DFT results

formula & symmetry & case & method & remark & result \\
\hline
GaN & - & P_N–P_N complex, charge 0, Cs symmetry, local vibrational mode: the 2nd highest of 4, in a phonon gap & HSE06 at r²SCAN's lattice & its lab check passed, but had no case like this & vibrational frequency in the harmonic approximation 483 1/cm \\
bare Mo(110) & - & loss peak (mostly the symmetric C-H stretch of CH3 bonded to O) in the infrared difference spectrum (after less before, reacting groups only, field normal to the surface, 20 cm-1 line width) of the step OMe* → O* + CH3* (earlier: OMe is adsorbed alone), 1.1 nm² cell & r²SCAN+rVV10 & such values missed their lab check in r2SCAN+rVV10; the product may have lower forms & vibrational frequency in the harmonic approximation 2999 1/cm \\
4H-SiC & - & Sc_Si–Si_C complex, 4H polytype, charge +3, Cs symmetry, local vibrational mode: the highest of 3, mostly of atoms other than the defect's Si, in a phonon gap & RPBE at r²SCAN's lattice & its lab check passed, but had no case like this & vibrational frequency in the harmonic approximation 691 1/cm \\
bare α-quartz SiO2(0001) surface, dangling bonds closed by siloxane bridges & - & band of the antisymmetric Si-O stretch of O bonded to two Si (one mode per cell) at the reacting site after the step SiMe3(NMe2) → SiMe3* + NMe2*, 1.4 nm² per periodic cell & rev-vdW-DF2 & such values missed their lab check in r2SCAN+rVV10; the product may have lower forms & vibrational frequency in the harmonic approximation 1056 1/cm \\
uncovered (111) face of rhodium & - & band of the umbrella of CH3 bonded to C (mixed with the antisymmetric deformation of CH3 bonded to C; one mode per cell) at the reacting site before the step Et* + H* → C2H6 (earlier: C2H6 dissociates at a bond to H), 1.0 nm² per periodic cell & DFT (PBEsol) & such values missed their lab check in r2SCAN+rVV10 & vibrational frequency in the harmonic approximation 1350 1/cm \\
GaAs & - & O_As–Si_Ga complex, charge +2, Cs symmetry, local vibrational mode: the 3rd highest of 4 & PBEsol at r²SCAN's lattice & - & harmonic mode frequency ω (64-site supercell, Brillouin zone sampled at one point) 385 1/cm \\
ZnTe & F-43m & Cl on Te's site next to P on Te's site, charge 0, Cs symmetry, local vibrational mode: the 5th highest of 9, mostly of atoms other than the defect's P and Cl, in a phonon gap & r2SCAN meta-GGA & its lab check passed, but had no case like this & vibrational frequency in the harmonic approximation 153 1/cm \\
β-phase Si3N4 (0001) surface with areal densities of 6.0 NH2/nm² and 6.0 NH/nm² & - & gain peak (mostly the scissor of NH2 bonded to Si) in the infrared difference spectrum (after less before, reacting groups only, field normal to the surface, 20 cm-1 line width) of the step Ru(dmbd)(CO)3 → Ru(dmbd)(CO)2* + CO (dmbd = 2,3-dimethylbutadiene), 1.5 nm² per periodic cell & r²SCAN+rVV10 & such values missed their lab check in r2SCAN+rVV10; the product may have lower forms & vibrational frequency in the harmonic approximation 1566 1/cm \\
hydroxyl-terminated α-Al2O3(0001) (15.3 μ-OH/nm²) & - & band of the bend of OH bonded to three Al (the higher in wavenumber of 2 such; one mode per cell) at the reacting site after the step O-SiMe3* + Al2Me6 → O-Al2Me5* + SiMe4 (earlier: SiMe3(NMe2) binds at O-H and loses NMe2 as HNMe2), 1.4 nm² per periodic cell & rev-vdW-DF2 & such values missed their lab check in r2SCAN+rVV10; the product may have lower forms & vibrational frequency in the harmonic approximation 1254 1/cm \\
H-terminated Si(100)-(2×1) (one H per dimer atom) & - & band of the bend of SiH bonded to three Si (8 modes per cell) at the reacting site after the step Si-H* + MoOCl4 → Si-MoOCl3* + HCl, 1.2 nm² per periodic cell & rev-vdW-DF2 & the product may have lower forms & intensity-weighted mean harmonic frequency 597 1/cm \\
amorphous InGaZnO4 with 6.9 OH per nm² & - & band of the bend of OH bonded to Ga (one mode per cell) at the reacting site before the step O-H* + O-Si(SiCl3)Cl2* → (O)2Si(SiCl3)Cl* + HCl (earlier: Si2Cl6 binds at O-H and loses Cl as HCl; SiCl3 = trichlorosilyl), 1.2 nm² cell & rev-vdW-DF2 & such values missed their lab check in r2SCAN+rVV10; one small patch, and a learned potential made the glass & vibrational frequency in the harmonic approximation 848 1/cm \\
2H-MoS2 & P63/mmc & N on S's site next to O on S's site, 2H polytype, at the measured lattice, charge -1, C3v symmetry, local vibrational mode: the 3rd highest of 3, shared by the defect's N and O & DFT (PBEsol) & - & vibrational frequency in the harmonic approximation 520 1/cm \\
A-type La2O3 & - & Al_La–H_i complex, charge +1, C1 but nearly Cs symmetry, local vibrational mode: the 2nd highest of 7, a bend or wag of H across its bond to O & RPBE at r²SCAN's lattice & - & vibrational frequency in the harmonic approximation 858 1/cm \\
GaP & - & V_Ga–H_i complex, charge -2, C3v symmetry, local vibrational mode: the 3rd highest of 3, mostly of atoms other than the defect's H, in a phonon gap & PBEsol at r²SCAN's lattice & its lab check passed, but had no case like this & harmonic mode frequency ω (64-site supercell, Brillouin zone sampled at one point) 257 1/cm \\
HfO2 & Pca2_1, orthorhombic & Ti_Hf–H_i complex, charge -2, C1 symmetry, local vibrational mode: the 2nd highest of 3 & HSE06 at r²SCAN's lattice & - & vibrational frequency in the harmonic approximation 1405 1/cm \\
otherwise H-covered Ge(110) & - & band of the Ge-H stretch of GeH bonded to three Ge (one mode per cell) beside the reacting site before the step SiH2Cl2(g) → SiHCl2* + H* (at two bonded surface atoms (bare Ge and bare Ge)), 1.4 nm² cell & r²SCAN+rVV10 & - & vibrational frequency in the harmonic approximation 2020 1/cm; ν_anh (Morse estimate) 1939 1/cm; ω_harm (D in place of H) 1438 1/cm \\
uncovered (110) face of tungsten & - & band of the bend of CH bonded to two C and Ru (the 5th highest in wavenumber of 6 such; 2 modes per cell) at the reacting site after the step RuCp2 → Ru(C5H5)* + C5H5*, 1.1 nm² per periodic cell & rev-vdW-DF2 & such values missed their lab check in r2SCAN+rVV10; the product may have lower forms & intensity-weighted mean harmonic frequency 857 1/cm \\
zincblende ZnS(110) surface with one H2S adsorbed per surface Zn atom and 1/3 of the molecules dissociated to SH + H & - & band of the antisymmetric S-H stretch of hydrogen-bonded SH2 bonded to Zn (one mode per cell) at the reacting site after the step S-H* + MoO2Cl2 → S-MoO2Cl* + HCl, 1.2 nm² per periodic cell & DFT (PBEsol) & the product may have lower forms & vibrational frequency in the harmonic approximation 2093 1/cm \\